formula	space group	system	method	result
InGaAlP3	Imm2, No. 44	biaxial ε_∥ = +2%, (001) plane	DFT (PBEsol)	softest optical mode frequency at q = 0 (negative if unstable) 75.98 cm-1; average ε_∞ 10.18; n_∞ (orientational average) 3.191
Co2CS	Pmn2_1, No. 31	-	PET-OMat-S (machine-learned potential)	softest optical mode frequency at q = 0 (negative if unstable) 121.0 cm-1
LaFeSi	P4/nmm	-0.5% uniaxial strain along [110]	MACE-MPA-0 (machine-learned potential)	softest optical mode frequency at q = 0 (negative if unstable) 83.76 cm-1
Au3PdSb	P2/m, No. 10	-	PET-OMat-S (machine-learned potential)	softest optical mode frequency at q = 0 (negative if unstable) 21.99 cm-1
Zn6S2Se3Te	P3m1, No. 156	-	Stillinger-Weber (force field)	softest optical mode frequency at q = 0 (negative if unstable) 37.69 cm-1
Ti2Si3C5	P3m1	-	DFT (PBEsol)	softest optical mode frequency at q = 0 (negative if unstable) 86.98 cm-1
MoS2	-	2D sheet	RPBE	softest optical mode frequency at q = 0 (negative if unstable) 269.9 cm-1
YPbPTe	P4/mmm	-	MACE-MPA-0 (machine-learned potential)	softest optical mode frequency at q = 0 (negative if unstable) -58.30 cm-1
MoPtSe4	P-6m2	-	rVV10	softest optical mode frequency at q = 0 (negative if unstable) 18.95 cm-1
Ru2CoNi	P4/mmm, No. 123	-	DFT (PBE)	softest optical mode frequency at q = 0 (negative if unstable) 162.0 cm-1
TiCoAgAl	P4mm, No. 99	biaxial ε_∥ = -1.2%, (001) plane	DFT (PBEsol)	softest optical mode frequency at q = 0 (negative if unstable) 102.1 cm-1
GaAlAsSb	R3m, No. 160	-	DFT (PBE)	softest optical mode frequency at q = 0 (negative if unstable) 55.85 cm-1
Zn4Se3Te	P3m1, No. 156	-	Stillinger-Weber (force field)	softest optical mode frequency at q = 0 (negative if unstable) 48.73 cm-1
ReO3-type WO3	-	-	LAK	softest optical mode frequency at q = 0 (negative if unstable) -288.4 cm-1
Sr2SnRuO6	I4/m, No. 87	-	MACE-MPA-0 (machine-learned potential)	softest optical mode frequency at q = 0 (negative if unstable) -70.82 cm-1
Li2CSe3	C2/m, No. 12	-	SevenNet-0 (machine-learned potential)	softest optical mode frequency at q = 0 (negative if unstable) -75.36 cm-1
SnSi2Ge3	I-4m2, No. 119	-	GFN1-xTB (tight binding)	softest optical mode frequency at q = 0 (negative if unstable) 45.95 cm-1
Ga2TeSe	P-6m2, No. 187	biaxial ε_∥ = -2.4%, (0001) plane	DFT (LDA)	softest optical mode frequency at q = 0 (negative if unstable) 10.01 cm-1
Al6P5As	P3m1, No. 156	-	SevenNet-0 (machine-learned potential)	softest optical mode frequency at q = 0 (negative if unstable) 51.21 cm-1
Pb3SSeTe	Cm, No. 8	-	PET-OMAD-S (machine-learned potential)	softest optical mode frequency at q = 0 (negative if unstable) 20.56 cm-1
Al2TaNbO8	Cm, No. 8	-	PET-OMat-S (machine-learned potential)	softest optical mode frequency at q = 0 (negative if unstable) 106.3 cm-1
Li3Au	Fm-3m	-	revPBE	softest optical mode frequency at q = 0 (negative if unstable) 171.2 cm-1
Au3Cl2Br	I4/mmm, No. 139	-	DFT (PBEsol)	softest optical mode frequency at q = 0 (negative if unstable) 25.67 cm-1
InGaP2	P3m1	-	DFT (r2SCAN)	softest optical mode frequency at q = 0 (negative if unstable) 48.02 cm-1